DFT results

Mg4HfZr3Cu3AgIn4 (space group R3m); PET-OMAD-S (machine-learned potential); transverse speed of sound in a polycrystal: 1.940 km/s; elastic Debye temperature: 244.2 K
CoNi3Cu6 (space group C2); EAM (force field); transverse speed of sound in a polycrystal: 2.706 km/s; elastic Debye temperature: 398.3 K
PdRh3Ni4As2P2 (space group I4mm); PET-OMat-S (machine-learned potential); transverse speed of sound in a polycrystal: 2.513 km/s; elastic Debye temperature: 359.1 K
AlGaTeSe4 (space group I-4); LDA; transverse speed of sound in a polycrystal: 2.146 km/s; elastic Debye temperature: 243.4 K